## CdHgSeTe (space group #156)
PET-OMat-S (machine-learned potential) results
enthalpy of formation: -0.35 eV atom⁻¹

## TaNbBi2 (space group #44)
DFT (LDA) results
mean atomic volume: 22.2 Å3/atom